r2SCAN+rVV10 predicts that BiTeI (P3m1) has a Vzz(I) of 12.3 ×10²¹ V/m², a quadrupole asymmetry parameter for iodine of 0.00, a modulus of the iodine nuclear quadrupole coupling e²Qq/h of 205 MHz and a highest I NQR frequency of 61.5 MHz.
r2SCAN+rVV10 predicts that Sr2CaSnN (P4/mmm) has a Vzz(Sr) of -14.8 ×10²¹ V/m², a quadrupole asymmetry parameter for strontium of 0.07, a modulus of the strontium nuclear quadrupole coupling e²Qq/h of 109 MHz, a highest Sr NQR frequency of 18.1 MHz, a Vzz(Ca) of -10.6 ×10²¹ V/m² and a quadrupole asymmetry parameter for calcium of 0.00.
r2SCAN+U gives PuOF2 (C2/c, monoclinic) a Vzz(O) of -0.69 ×10²¹ V/m², a quadrupole asymmetry parameter for oxygen of 0.09, a modulus of the oxygen nuclear quadrupole coupling e²Qq/h of 0.430 MHz, a highest O NQR frequency of 0.129 MHz, a Vzz(F) of 4.40 ×10²¹ V/m² and a quadrupole asymmetry parameter for fluorine of 0.51.
r2SCAN meta-GGA predicts that In2Au5 (C2/m, monoclinic) has a Vzz(In) of 9.71 ×10²¹ V/m², a quadrupole asymmetry parameter for indium of 0.89, a modulus of the indium nuclear quadrupole coupling e²Qq/h of 181 MHz and a highest In NQR frequency of 28.2 MHz.
r2SCAN meta-GGA predicts that BaSrMgTaO6 (F-43m) has a Vzz(Ba) of 0.00 ×10²¹ V/m², a Vzz(Sr) of 0.00 ×10²¹ V/m², a Vzz(Mg) of 0.00 ×10²¹ V/m², a Vzz(Ta) of 0.00 ×10²¹ V/m², a Vzz(O) of -2.50 ×10²¹ V/m² and a quadrupole asymmetry parameter for oxygen of 0.81.
r2SCAN meta-GGA gives In2PdIr (P4/mmm, tetragonal) a Vzz(In) of -7.64 ×10²¹ V/m², a quadrupole asymmetry parameter for indium of 0.83, a modulus of the indium nuclear quadrupole coupling e²Qq/h of 143 MHz and a highest In NQR frequency of 22.4 MHz.
r2SCAN+rVV10 gives AgSe3I (Pmna, orthorhombic) a Vzz(Ag) of 2.12 ×10²¹ V/m², a quadrupole asymmetry parameter for silver of 0.88, a Vzz(I) of 24.1 ×10²¹ V/m², a quadrupole asymmetry parameter for iodine of 0.63, a modulus of the iodine nuclear quadrupole coupling e²Qq/h of 401 MHz and a highest I NQR frequency of 113 MHz.
r2SCAN meta-GGA predicts that Zn2PdRhMg2Li2 (P-4m2, tetragonal) has a Vzz(Mg) of -0.36 ×10²¹ V/m², a quadrupole asymmetry parameter for magnesium of 0.79, a modulus of the magnesium nuclear quadrupole coupling e²Qq/h of 1.73 MHz, a highest Mg NQR frequency of 0.474 MHz, a Vzz(Rh) of -0.71 ×10²¹ V/m² and a quadrupole asymmetry parameter for rhodium of 0.00.
r2SCAN meta-GGA predicts that Zn2NiV (P4mm, tetragonal) has a Vzz(V) of 1.66 ×10²¹ V/m², a quadrupole asymmetry parameter for vanadium of 0.00, a modulus of the vanadium nuclear quadrupole coupling e²Qq/h of 2.08 MHz, a highest V NQR frequency of 0.446 MHz, a Vzz(Ni) of -0.50 ×10²¹ V/m² and a quadrupole asymmetry parameter for nickel of 0.00.
r2SCAN meta-GGA gives FeW3 (Cmmm, orthorhombic) a Vzz(Fe) of -2.76 ×10²¹ V/m² and a quadrupole asymmetry parameter for iron of 0.26.
r2SCAN+U+rVV10 predicts that CoSn2F6·6H2O (P-1, triclinic) has a Vzz(Co) of 10.3 ×10²¹ V/m², a quadrupole asymmetry parameter for cobalt of 0.48, a modulus of the cobalt nuclear quadrupole coupling e²Qq/h of 105 MHz, a highest Co NQR frequency of 21.9 MHz, a Vzz(Sn) of -26.2 ×10²¹ V/m² and a quadrupole asymmetry parameter for tin of 0.11.
r2SCAN meta-GGA predicts that Ba3ReO5Cl2 (Cmcm) has a Vzz(Re) of 62.5 ×10²¹ V/m², a quadrupole asymmetry parameter for rhenium of 0.01, a modulus of the rhenium nuclear quadrupole coupling e²Qq/h of 2934 MHz and a highest Re NQR frequency of 880 MHz.
r2SCAN+U predicts that ScNpO4 (Cmmm) has a Vzz(Sc) of 4.47 ×10²¹ V/m², a quadrupole asymmetry parameter for scandium of 0.46, a modulus of the scandium nuclear quadrupole coupling e²Qq/h of 23.8 MHz and a highest Sc NQR frequency of 4.99 MHz.
r2SCAN+rVV10 predicts that K4ICl3 (Cmmm) has a Vzz(I) of -2.70 ×10²¹ V/m², a quadrupole asymmetry parameter for iodine of 0.93, a modulus of the iodine nuclear quadrupole coupling e²Qq/h of 44.8 MHz and a highest I NQR frequency of 12.0 MHz.
r2SCAN+U predicts that Ca2CoScO6 (P21/c) has a Vzz(Ca) of -2.08 ×10²¹ V/m², a quadrupole asymmetry parameter for calcium of 0.28, a modulus of the calcium nuclear quadrupole coupling e²Qq/h of 2.05 MHz, a highest Ca NQR frequency of 0.436 MHz, a Vzz(Co) of 16.1 ×10²¹ V/m² and a quadrupole asymmetry parameter for cobalt of 0.42.
r2SCAN+rVV10 predicts that NbSeS (P-3m1, trigonal) has a Vzz(S) of -2.35 ×10²¹ V/m², a quadrupole asymmetry parameter for sulfur of 0.00, a modulus of the sulfur nuclear quadrupole coupling e²Qq/h of 3.95 MHz and a highest S NQR frequency of 1.98 MHz.